First-principles data

Crystal; Space group; Functional; Calculated band gap Eg [eV]
SnHfO4; Cmmm, No. 65; r²SCAN; 2.73
MoWO6; Pmn2_1, No. 31; r²SCAN; 1.53